We ran DFT (PBEsol) on YMgAl (space group P-62m) and found that its formation enthalpy is -0.33 eV atom⁻¹.
We ran DFT (r2SCAN) on orthorhombic NNbO7W (space group Imm2) and found that its formation enthalpy is -1.82 eV atom⁻¹.
When monoclinic FNaO6W2 (space group Cc) is calculated with DFT (r2SCAN), the formation enthalpy is -2.32 eV atom⁻¹.
We ran r2SCAN+rVV10 on cubic intermetallic Yb3Mg (space group Pm-3m) and found that its formation enthalpy is -0.03 eV atom⁻¹.